DFT results

PBEsol on HSE06 geometries gives the (Al_Si–Te_Si) defect complex in c-Si (charge 0, spin 1/2, about C3v symmetry, nucleus: Si with 4 Si at 2.35 to 2.36 Å, 5.77 Å from the atom with the most spin, mean of 3 alike) (remark: the cell is far too small for this state; the isotropic part lacks core polarization) an isotropic ²⁹Si hyperfine coupling a of -23.0 MHz and an axial ²⁹Si hyperfine coupling b (A∥ = a + 2b) of -0.16 MHz.
DD-PBE0 on HSE06 geometries predicts that the (F_C–Sc_Si) defect complex in 4H-SiC (4H polytype, charge +1, spin 1/2, on the hexagonal site of C and the quasi-cubic site of Si, about Cs symmetry, nucleus: Si with 3 C at 1.85 to 1.86 Å, with the most spin) (remark: the isotropic part lacks core polarization) has an isotropic ²⁹Si hyperfine coupling a of -181 MHz and an axial ²⁹Si hyperfine coupling b (A∥ = a + 2b) of -57.7 MHz.
PBEsol on HSE06 geometries gives Mg on Si's site next to P on Si's site in β-Si3N4 in P63/m (charge 0, spin 1/2, about C1 symmetry, nucleus: Si with 4 N at 1.72 to 1.74 Å, 1.74 Å from the atom with the most spin, mean of 2 alike) (remark: the isotropic part lacks core polarization) an isotropic ²⁹Si hyperfine coupling a of 19.5 MHz and an axial ²⁹Si hyperfine coupling b (A∥ = a + 2b) of 0.36 MHz.
r2SCAN on HSE06 geometries gives the (Ga_Si–Sn_Si) defect complex in quartz (SiO2) in P3221 (charge 0, spin 1/2, about C1 symmetry, nucleus: Si with 4 O at 1.59 to 1.62 Å, 3.34 Å from the atom with the most spin) (remark: the isotropic part lacks core polarization) an isotropic ²⁹Si hyperfine coupling a of 1.72 MHz and an axial ²⁹Si hyperfine coupling b (A∥ = a + 2b) of -0.37 MHz.
r2SCAN on HSE06 geometries predicts that the Ni_Si defect in zinc-blende SiGe (an ordered alloy, charge +1, spin 1/2, about C3v symmetry, nucleus: Si with 4 Ge at 2.40 Å, 7.86 Å from the atom with the most spin, mean of 3 alike) (remark: sensitive to the k-mesh; rough, as it's sensitive to the k-mesh; the isotropic part lacks core polarization) has an isotropic ²⁹Si hyperfine coupling a of -4.27 MHz and an axial ²⁹Si hyperfine coupling b (A∥ = a + 2b) of -1.20 MHz.
HSE06 hybrid DFT gives Co on Si's site in Si2N2O in Cmc21 (charge -1, spin 2, about C1 symmetry, nucleus: Si with 1 O at 1.63 Å and 3 N at 1.68 to 1.73 Å, 3.01 Å from the atom with the most spin) (remark: the isotropic part lacks core polarization) an isotropic ²⁹Si hyperfine coupling a of 2.11 MHz and an axial ²⁹Si hyperfine coupling b (A∥ = a + 2b) of -0.34 MHz.